Computed values

Formula  Space group  System  Functional  Remark  Result
Eu(ClO₄)₃  P6₃/m  (101̄0) slab, top layer half a layer of O, then half a layer of O and Cl, from the bulk band edges  r²SCAN  -  ionization potential (IP) 8.89 eV
Mg2Ge3O8  C2/m  Al on Ge's site, site 2a at 0 0 0, in the growth that favours it most  r2SCAN with HSE06 band edges  further charges may be stable  defect formation energy ΔH_D,q (q = 0, E_F = E_V) 1.60 eV; defect formation energy ΔH_D,q (q = -1, E_F = E_V) 3.14 eV
jadeite (NaAlSi₂O₆)  -  (111̄) slab, top layer NaO, then SiO  r²SCAN  -  outward relaxation of surface O atoms relative to the slab center -0.08 Å; outward relaxation of surface Na atoms relative to the slab center 0.24 Å
BaAg₂Te₂  Pnma  (001) slab, top layer Te, then Ag, from the bulk band edges  r2SCAN+rVV10  -  electron affinity (EA) 4.01 eV
Y3SnC  Pm-3m  (110) surface, ending in half a plane of Y over YSnC  r²SCAN  -  surface energy per unit area 1.32 J m-2
Be2SnSiP4  I-4  (001) surface, ending in half a plane of BeSn over 2 P, from the bulk band edges  HSE06  -  electron affinity (EA) 3.60 eV
Li₃Ta₁₂O₃₁  Pm  -  r²SCAN  -  shortest Ta–O bond length 1.86 Å; shortest Li–O bond length 1.95 Å
AgHg₂AlS₄  I4̄2m  N at the S position, under the most favorable growth conditions for the defect  r2SCAN with HSE06 band edges  further charges may be stable  defect formation energy with E_F halfway between the VBM and CBM 3.44 eV